Calculated properties

When the (001) face of Pd₆Cu₂Ge (C2/m, #12) (15.4 Å thick layer) is calculated with r²SCAN, the density of states within about 0.2 eV of the Fermi level is 0.479 states/eV per atom.
We ran HSE06 on the (010) surface of Ag5In2Sn2 (P-1) (15.2 Å film) and found that its density of states within about 0.2 eV of the Fermi level is 0.324 states/eV per atom.
We ran OFR2 on the (010) face of Ca₃Zn (Pnma, #62) (14.9 Å thick layer) and found that its density of states within about 0.2 eV of the Fermi level is 1.072 states/eV per atom.
We ran r²SCAN on the (110) surface of MgHfZn2 (Fm-3m) (9.1 Å film) (remark: doubtful) and found that its density of states within about 0.2 eV of the Fermi level is 0.559 states/eV per atom.